DFT results

(0001)-oriented wurtzite-phase ZnO, surface-hydroxylated to 5.6 bridging OH groups/nm², surface Zn atom (bonded to 3 O, and to O of the adsorbate; 1.3 Å below the adsorbate-free surface's top heavy atom; Zn-O 1.96 to 2.00 Å, Zn-adsorbate O 1.93 Å) beside intact adsorbed acetic acid, adsorbate coverage of 0.92 per nm² / r²SCAN on r²SCAN+rVV10 geometries (remark: the slab has an unscreened polarization field; at best metastable, as a reacted form is lower; a bond of the surface opens) / Bader charge of Zn (ground state) 1.29 e / Bader charge of Zn (with the core hole, counting its charge) 1.88 e
GaInO4Zn [No. 10], F_O defect, Ga and Zn ordered in rows, charge +1, on the O site with 1 Zn at 1.98 Å and 3 In at 2.15 to 2.17 Å, atom: Zn with 4 O at 1.94 to 2.15 Å and 1 F at 2.15 Å, 2.2 Å from the defect / r2SCAN / Bader charge of Zn (ground state) 1.34 e / change in the Bader charge of Zn (from the perfect crystal) 0.01 e